Simulation summary

Task: estimate the harmonic transition-state theory on optB88-vdW//rev-vdW-DF2 result for Rh(CH2CHCH)(a) → Rh(a) + CH2CHCH(a) on the (100) face of rhodium (remark: the same calculation in rev-vdW-DF2 missed its lab check on barriers).
Answer: log10 of the forward rate constant in s⁻¹ (200 °C) 10.4, log10 of the forward rate constant in s⁻¹ (300 °C) 10.9, log10 of the forward rate constant in s⁻¹ (400 °C) 11.2 and log10 of the backward rate constant in s⁻¹ (300 °C, per site at unit coverages) 10.0